DFT results

TbNa3Cl6 (space group R-3) / DFT-r2SCAN / density ρ 2.72 g cm⁻³
AlTlO2 (space group R32), Mg dopant on an Al site / the study of a defect (r²SCAN, against HSE06's band edges, with one trapped carrier's self-interaction removed) / defect formation energy (DFE) with EF at the center of the band gap, under defect-favoring growth conditions 0.63 eV
PrAgSb2 (space group P4/nmm) / a learned potential, Reuss's bound at 300 K, on a structure that the potential relaxed and DFT didn't / Reuss bulk modulus at 300 K from a machine-learning interatomic potential 69 GPa
AlCuLi2Si2 (space group P-4m2) / DFT-r2SCAN / density ρ 2.78 g cm⁻³ / signed distance to the hull of all other phases (positive above) 175 meV/atom / cohesive energy 3.39 eV per atom / total density of states (TDOS) at EF 0.31 per eV per atom
ordered Hf0.5Zr0.5S3 (space group Pm) / HSE06+D3 / volume per atom 19.7 Å³/atom
Al2GeSiS2 (space group P21/m) / a calculation of effective masses (r²SCAN on HSE06's structure, without spin-orbit coupling) / average effective mass of holes 0.35 m_e / electron effective mass for density of states calculations 1.42 m_e / minimum directional electron effective mass 0.52 m_e / largest principal value of the conduction-band effective mass tensor 1.41 m_e / energy of the next band above the CBM at the same k-point, relative to the CBM 0.00 eV / hole DOS mass 0.99 m_e
YZnPO (space group R-3m) / DFT-r2SCAN / calculated minimum vertical gap between the valence and conduction bands 1.66 eV
TiMgH4 (space group P4/mmm) / DFT-r2SCAN / formation energy -0.36 eV per atom
CuPd3H2 (space group R-3m) / DFT-r2SCAN / magnetization M 0.00 μB per atom
LuBO3 (space group C2/m), gap: HSE06, wavelength: 400, thickness: 500 / r²SCAN with independent particles and HSE06's gap, where absorption reaches 1 per μm (remark: by direct transitions alone, 0.75 eV above the indirect gap) / E(α = 1 μm⁻¹) 6.78 eV
BiGeSbO6 (space group P312) / DFT-HSE06 / calculated energy gap 3.74 eV
NiAs-type MgS (space group P63/mmc) / DFT-r2SCAN / calculated energy gap 4.10 eV